Q: What does PET-MAD-S 1.6 (machine-learned potential) give for Al4NP2As in P-4m2?
A: The lowest optical-branch frequency at the BZ center (negative for an imaginary mode) is 101.8 cm^-1.

Task: estimate the PBEsol result for MgTi5 in P-6m2 (at 15 GPa) (remark: without LO-TO splitting).
Answer: highest phonon wavenumber at q = 0 (without LO–TO splitting) 337 cm^-1

Q: What does PBEsol give for YTi2Ru3 in P4/mmm?
A: The calculated E_g is 0.00 eV.

Q: What does PBEsol give for Al5P4As in R3m?
A: The V/N is 20.9 Å³/atom.

Q: What does SevenNet-l3i5+D3(BJ) (machine-learned potential) give for ZnHgSn2O6 in R3 (remark: without LO-TO splitting)?
A: The highest phonon wavenumber at q = 0 (without LO–TO splitting) is 664 cm^-1.

Task: estimate the HSE06 result for Ti2RhPtAl2 in P-6m2.
Answer: bulk elastic modulus 174 GPa

Task: estimate the HSEsol result for AgSbS in C2/m (at 3 GPa).
Answer: calculated lowest direct band-gap energy E_dir 0.849 eV

Q: What does PBEsol give for CdSnGePAs in P1?
A: The DOS within ~0.4 eV of E_F is 0.132 states/eV per atom.

Task: estimate the rVV10 result for Ge2S3 in R-3 (+1% uniaxial strain along [0001]).
Answer: calculated lowest direct band-gap energy E_dir 0.453 eV

Task: estimate the PBEsol result for Be4Se3O in P-43m.
Answer: static dielectric constant 9.8

Q: What does r²SCAN give for CaGa3Al in I4mm (at 2 GPa)?
A: The V/N is 19.6 Å³/atom.

Task: estimate the vdW-DF3-opt1 result for Pt2Cu2AsPS4 in Cm (at 12 GPa).
Answer: DOS within ~0.2 eV of E_F 0.058 states/eV per atom

Task: estimate the PET-OMAD-S (machine-learned potential) result for Ga2Al2As3Sb in R3m.
Answer: elastic tensor component C44 29.77 GPa, VRH Poisson's ratio 0.259, estimated Vickers hardness (empirical correlation) 5.122 GPa, longitudinal sound speed in the polycrystalline material 4.740 km s⁻¹, polycrystalline transverse sound velocity 2.705 km s⁻¹ and Θ_D (elastic) 309.5 K

Task: estimate the evGW0@PBEsol result for K2NaLiZn2Se4 in C222.
Answer: calculated E_g 2.79 eV

Q: What does PBEsol give for Pt3Au2 in P-3m1?
A: The lowest optical-branch frequency at the BZ center (negative for an imaginary mode) is 27.60 cm^-1, the phonon-limited basal-plane resistivity at 300 K is 8.969 μΩ cm, the ρ_c (phonon-limited, 300 K) is 11.66 μΩ cm, the total EPC strength λ is 0.368 and the 300 K electron mean free path is 7.836 nm.

Task: estimate the PBEsol result for Zr4Fe2Pd2Bi3Sb in C2 (on the lattice of Zr4Fe2Ni2Bi3Sb) (remark: without LO-TO splitting).
Answer: highest phonon wavenumber at q = 0 (without LO–TO splitting) 268 cm^-1